| formula | space group | case | method | exciton binding energy (lowest direct state) [eV] | first bright exciton energy EX [eV] | RI at 589 nm (incl. excitons) |
|---|---|---|---|---|---|---|
| H5NBr2 | Imm2 | at 6 GPa | HSE06+BSE | 0.981 | 5.326 | 1.949 |